Q: What does HSE06 give for Mg2Zn2SSe3 (space group Fmm2) (superlattice with 3/3 periodicity)?
A: The mean bond length at the Mg site for 4-fold coordination is 2.529 angstrom.